Within PBEsol + non-self-consistent spin-orbit coupling on rescaled r2SCAN geometries, an isolated 0.67 nm thick (111) slab of iridium (Fm-3m) (3 layers of atoms, upper face decorated with ordered nitrogen adatoms (7.8 nm⁻²), J ∥ [1-21], T = 300 K) (remark: not checked against measurements) is found to have a G_ball/W (ΔEF = -0.2 eV) of 11.3 G₀/nm, a G_ball/W (ΔEF = -0.1 eV) of 11.5 G₀/nm, a G_ball/W (ΔEF = +0.1 eV) of 10.8 G₀/nm and a G_ball/W (ΔEF = +0.2 eV) of 10.1 G₀/nm.
Within r2SCAN, a free-standing 0.47 nm thick (111) film of Al3Sc (Pm-3m) (2 atomic layers, 300 K, current along [1-21]) (remark: not checked against measurements) is found to have a G_ball/W (ΔEF = -0.2 eV) of 6.03 G₀/nm, a G_ball/W (ΔEF = -0.1 eV) of 5.51 G₀/nm, a G_ball/W (ΔEF = +0.1 eV) of 4.88 G₀/nm and a G_ball/W (ΔEF = +0.2 eV) of 4.44 G₀/nm.
A free-standing 1.39 nm thick (110) film of Cu (Fm-3m) (11 atomic layers, 300 K, current along [001]) was studied in PBEsol on rescaled r2SCAN geometries (remark: not checked against measurements), where its G_ball/W (ΔEF = -0.2 eV) equals 17.5 G₀/nm, its G_ball/W (ΔEF = -0.1 eV) equals 17.5 G₀/nm, its G_ball/W (ΔEF = +0.1 eV) equals 17.6 G₀/nm and its G_ball/W (ΔEF = +0.2 eV) equals 18.0 G₀/nm.
A free-standing 0.47 nm thick (110) film of Ta (Im-3m) (2 atomic layers, 300 K, current along [001]) was studied in r2SCAN (remark: not checked against measurements), where its G_ball/W (ΔEF = -0.2 eV) equals 13.2 G₀/nm, its G_ball/W (ΔEF = -0.1 eV) equals 13.8 G₀/nm, its G_ball/W (ΔEF = +0.1 eV) equals 12.7 G₀/nm and its G_ball/W (ΔEF = +0.2 eV) equals 11.4 G₀/nm.
Within PBEsol on rescaled r2SCAN geometries, an isolated 0.51 nm thick (111) slab of cobalt disilicide (Fm-3m) (5 atomic layers, symmetric Si termination, as-cut d12 = 1.53 Å to the subsurface Si layer, T = 300 K, I ∥ [1-21]) (remark: not checked against measurements) is found to have a ballistic conductance per unit width G/W of 6.59 G₀/nm, a ballistic electrical conductance divided by cross-section area of 0.998 ×10¹⁵ S/m², a ballistic conductance per area normalized to the bulk value of 1.22 and an electrical conductivity normalized to the bulk value for the same constant relaxation time of 0.998.
A free-standing 0.99 nm thick (110) film of CuAl2 (I4/mcm) (9 atomic layers, both faces Al-terminated and cut 1.35 Å above the next Al layer, with 4.9 F atoms/nm² adsorbed in an ordered layer on the top face, 300 K, current along [001]) was studied in r2SCAN (remark: not checked against measurements), where its ballistic conductance per unit width G/W equals 7.09 G₀/nm, its ballistic electrical conductance divided by cross-section area equals 0.556 ×10¹⁵ S/m², its ballistic conductance per area normalized to the bulk value equals 0.498, its electrical conductivity normalized to the bulk value for the same constant relaxation time equals 0.298 and its ballistic conductance ratio G/G_clean (same crystallographic direction) equals 0.609.
Within PBEsol on rescaled r2SCAN geometries, an isolated 0.67 nm thick (110) slab of rhodium metal (Fm-3m) (5 layers of atoms, upper face decorated with ordered hydrogen adatoms (9.8 nm⁻²), J ∥ [1-10], T = 300 K) (remark: not checked against measurements; functionals differ widely on its moments) is found to have a G_ball/W (ΔEF = -0.2 eV) of 12.8 G₀/nm, a G_ball/W (ΔEF = -0.1 eV) of 13.2 G₀/nm, a G_ball/W (ΔEF = +0.1 eV) of 14.1 G₀/nm and a G_ball/W (ΔEF = +0.2 eV) of 14.9 G₀/nm.
An isolated 0.63 nm thick (100) slab of molybdenum (Im-3m) (4 layers of atoms, upper face decorated with ordered chlorine adatoms (10.1 nm⁻²), J ∥ [011], T = 300 K) was studied in PBEsol on rescaled r2SCAN geometries (remark: not checked against measurements; the adsorbed atoms are so close that they probably repel and overlap), where its ballistic conductance per unit width G/W equals 5.57 G₀/nm, its ballistic electrical conductance divided by cross-section area equals 0.690 ×10¹⁵ S/m², its ballistic conductance per area normalized to the bulk value equals 0.559 and its electrical conductivity normalized to the bulk value for the same constant relaxation time equals 0.330.